Computed values

revPBE gives a sheet of WS2 (two layers, turned 180°, S over W) an ionization potential of 5.2 eV.
HSEsol predicts that a sheet of SnBiSbTe4 (remark: doubtful: the step to a band edge, which was taken from another method's bands, may not hold here) has an ionization potential of 5.4 eV.
BLYP predicts that a sheet of WSeTe (2L, θ = 180°, Te-over-hollow registry) (remark: doubtful) has an ionization potential of 5.1 eV.
hybrid DFT (HSE06) gives a sheet of WSTe (two layers, turned 180°, S over W) (remark: doubtful) an ionization potential of 3.3 eV.
PBE+D3(BJ) predicts that a sheet of tin(IV) sulfide (SnS<sub>2</sub>) (2L, θ = 180°, S atop S) has an ionization potential of 6.7 eV.
rev-vdW-DF2 predicts that a sheet of tungsten(IV) selenide (WSe<sub>2</sub>) (parallel bilayer, Se-on-Se stacking) has an ionization potential of 5.3 eV.
HSE06@PBE gives a sheet of molybdenum(IV) telluride (MoTe<sub>2</sub>) (2L, θ = 180°, Te atop Te) (remark: doubtful: the step to a band edge, which was taken from another method's bands, may not hold here) an ionization potential of 5.0 eV.
DFT (LDA) predicts that a sheet of Al2SeS (two layers, turned 180°, Se over S) has an ionization potential of 5.8 eV.
DFT (r2SCAN) gives a sheet of Bi<sub>2</sub>SeTe<sub>2</sub> (parallel bilayer, Te-on-Se stacking) (remark: doubtful) an ionization potential of 6.0 eV.
HSE06@PBE predicts that a sheet of platinum(IV) sulfide (PtS<sub>2</sub>) (2L, θ = 180°, S atop S) has an ionization potential of 6.6 eV.
DFT (LDA) predicts that a sheet of ScSbSe2Te (remark: doubtful) has an ionization potential of 4.6 eV.
hybrid DFT (HSE06) gives a sheet of CdCl2 (two layers, parallel, Cl over Cl) an ionization potential of 8.9 eV.
hybrid DFT (HSE06) gives a sheet of indium(II) selenide (InSe) (parallel-stacked bilayer with Se in the hollow position) an ionization potential of 6.0 eV.
revPBE+D3 gives a sheet of SnSSe (two layers, parallel, Se over Se) (remark: doubtful) an ionization potential of 6.6 eV.
HSE06@PBE predicts that a sheet of SnSb<sub>2</sub>Te<sub>4</sub> (2L, θ = 180°, Te atop Te) has an ionization potential of 4.9 eV.
rev-vdW-DF2 gives a sheet of tungsten telluride (WTe<sub>2</sub>) (parallel bilayer, Te-on-Te stacking) an ionization potential of 4.9 eV.